DFT results

formula  space group  functional  formation energy [eV per atom]  lab value
Sr3InAs3  Pnma  r²SCAN+rVV10  -1.2  -
PtInTeO6  P42nm  r2SCAN  -1.1  -
SrAg2Zn3  P6/mmm  r2SCAN  -0.2  -
Co7Ni5  Pmm2  r2SCAN  0.0  -
Fe2Ni  Cmcm  r2SCAN  0.0  -
Sr2CeCu2Se5  C2/m  r2SCAN  -1.6  -
Sc2MgNi2  P4/mbm  r2SCAN  -0.4  -
Na2CdSnO4  P2/m  r2SCAN  -1.7  -
Mg5TiZn6  Cmmm  r2SCAN  -0.1  -
Mg2Co5GaB2  P4/mbm  r2SCAN  -0.2  -
Sr2CoC4  P-1  r2SCAN  0.0  -
La4Pd12Ga  Im-3m  r2SCAN  -0.9  -
ordered Cs0.5Li0.5FeBr4  C2/m  r²SCAN+U+rVV10  -1.1  -
Rb2RuF8  C2/m  r2SCAN  -2.3  -
ZnPuF5  C2/c  r2SCAN  -3.4  -
Ba2YPd4Sn3  P-4m2  r2SCAN  -0.8  -
LaTiAsO  P4/nmm  r2SCAN  -2.3  -
PS  P21/c  r²SCAN+rVV10  -0.2  P4S4 (phase not stated): formation enthalpy -170.5 kJ/mol (298 K)
ordered Sc2ZnGa0.5Al0.5  R-3m  r2SCAN  -0.5  -
LaCuAu4In2  R-3m  r2SCAN  -0.5  -
C6H10O3  P32  r²SCAN+rVV10  -0.4  -
Sb5Se  Imm2  r²SCAN+rVV10  0.0  -
Ni2HfSn  P63/mmc  r2SCAN  -0.5  -
Dy5Tl3  P63/mcm  r2SCAN  -0.4  -